First-principles data

Ti2Pt2GeSi [R3m, #160] / DFT (PBEsol) / θD from elastic constants 347.9 K
YbWO4 [Cmmm] / DFT (PBEsol) (remark: 4f levels left out) / θD from elastic constants 385.4 K
iridium antimonide IrSb [P6_3/mmc, #194] / DFT (r2SCAN) / θD from elastic constants 281.5 K
In3PAsSb [Imm2, #44] / PET-MAD-S 1.6 (machine-learned potential) / θD from elastic constants 233.3 K
intermetallic HfZrCdAg [P4mm, #99] / DFT (PBEsol) / θD from elastic constants 247.0 K
tungsten ruthenium silicide WRu2Si [P4/mmm, #123] / DFT (r2SCAN) / θD from elastic constants 487.6 K
MgCdSeTe [R3m] / DFT (PBEsol) / θD from elastic constants 184.7 K
ScMo2B4 [Immm] / DFT (PBEsol) / θD from elastic constants 885.1 K
lutetium cobalt boride LuCo2B2 [Fddd, #70] / DFT (PBEsol) / θD from elastic constants 369.5 K
MgNi2Al [P4/mmm] / DFT (PBEsol) / θD from elastic constants 457.8 K
radium selenide RaSe2 [C2/c, #15] / DFT (PBEsol) / θD from elastic constants 131.2 K
Be3ZnS3Se [R3m, #160] / DFT (PBEsol) / θD from elastic constants 500.3 K
CsAg2ScP2O8 [P-3m1] / HSE12 / θD from elastic constants 400.4 K
In4BAs3Sb2 [Cm] / DFT (PBEsol) / θD from elastic constants 246.6 K
ordered Cs0.25K0.75Cl [Cmmm, #65] / DFT (PBEsol) / θD from elastic constants 194.7 K
D022 MoNi3 [I4/mmm, #139] / DFT (PBEsol) / θD from elastic constants 488.1 K